silanol-terminated SiO2(101) in the α-cristobalite structure, αOH = 4.9 OH/nm² (single silanols only), reaction O-Fe(iPr-amd)* + H2 → O-FeH* + HiPr-amd (co-reactant's ligand exchange; following O-H* + Fe(iPr-amd)2 → O-Fe(iPr-amd)* + HiPr-amd; the grafted Fe is bonded to one O and one OH of the surface; iPr-amd = N,N'-diisopropylacetamidinato), surface supercell of 1.63 nm² | r²SCAN+rVV10 | TS distance between the H and N atoms that become bonded: 1.64 Å | TS distance between the Fe and H atoms that become bonded: 1.86 Å | R(H-H) in the transition-state geometry, bond broken: 0.86 Å | transition-state interatomic distance of the Fe–N bond broken in the reaction, smaller of two values: 1.94 Å | R(Fe-N) in the transition-state geometry, longer of the two bonds broken: 2.77 Å | lower limit of the transition-state imaginary frequency: 347 cm-1
(0001)-oriented beta-Si3N4 with surface concentrations of 6.0 NH2/nm2 and 6.0 NH/nm2, reaction N-GaMe2* + NH3 + NH3 → N-GaMe(NH2)* + CH4 + NH3 (co-reactant's ligand exchange; following N-H* + GaMe3 → N-GaMe2* + CH4; the grafted Ga is bonded to one N and one NH2 of the surface), simulation cell of area 1.50 nm² | r²SCAN+rVV10 | saddle-point distance R(H···N) of the bond formed in the reaction: 1.03 Å | saddle-point distance R(H···C) of the bond formed in the reaction: 1.36 Å | saddle-point distance R(Ga···N) of the bond formed in the reaction: 1.89 Å | interatomic N-H distance at the TS for the shorter of two bonds that break: 1.40 Å | interatomic N-H distance at the TS for the longer of two bonds that break: 2.08 Å | TS bond length of the scissile Ga-C bond: 2.25 Å
hydroxylated wurtzite ZnO(10-10) with 3.0 terminal OH, 3.0 bridging OH and 3.0 H2O per nm², reaction O-H* + SiH(NMe2)3 → O-SiH(NMe2)2* + HNMe2 (first ligand exchange), surface supercell of 1.34 nm² | r²SCAN+rVV10 | TS distance between the H and N atoms that become bonded: 1.35 Å | TS distance between the Si and O atoms that become bonded: 1.80 Å | TS bond length of the O–H bond that is cleaved: 1.21 Å | TS bond length of the Si–N bond that is cleaved: 1.88 Å | lower limit of the transition-state imaginary frequency: 833 cm-1
bare Ti(0001) facet, reaction NH3 → NH2* + H* (dissociative adsorption), surface supercell of 1.19 nm² | r²SCAN+rVV10 (remark: r2SCAN+rVV10's magnetism here may be an artefact) | TS bond length of the H–N bond that is cleaved: 1.18 Å | lower limit of the transition-state imaginary frequency: 616 cm-1